crystal	symmetry	measured	functional	result
MgCa2Br6	C2/m	-	HSE06 hybrid DFT	calculated least direct gap 5.39 eV; calculated band gap with spin-orbit coupling 5.27 eV; calculated least direct gap with spin-orbit coupling 5.27 eV
Y2W2O13Te2	P-1	-	HSE06 hybrid DFT	calculated least direct gap 4.52 eV; calculated band gap with spin-orbit coupling 4.43 eV; calculated least direct gap with spin-orbit coupling 4.50 eV
CuLiP3O9	P212121	-	HSE06 hybrid DFT	calculated least direct gap 4.52 eV
ZrO2	P42/nmc	band gap = 5.8 eV (tetragonal); ZrO2 (tetragonal, P42/nmc): smallest direct gap = 5.87 eV (film, nanostructure, 5 nm layers in Al2O3 nanolaminate, Al2O3 absorption subtracted, optical transmission and reflection)	GW (G0W0@r²SCAN)	calculated least direct gap 6.15 eV; quasiparticle weight at valence top 0.77; quasiparticle weight at conduction bottom 0.81; calculated band gap with spin-orbit coupling 6.06 eV; calculated least direct gap with spin-orbit coupling 6.14 eV